{"compound": "Rb2K3Br5", "space_group": "C2/m", "method": "HSE06", "calculated bandgap [eV]": 5.2}
{"compound": "Tl3LaTm2Te6", "space_group": "C2/m", "method": "HSE06", "remark": "4f levels left out", "calculated bandgap [eV]": 1.1}
{"compound": "C15H11Br2CuN2O", "space_group": "P-1", "method": "r²SCAN+rVV10", "calculated bandgap [eV]": 0.5}
{"compound": "K2PuF6", "space_group": "Immm", "method": "HSE06", "calculated bandgap [eV]": 3.6}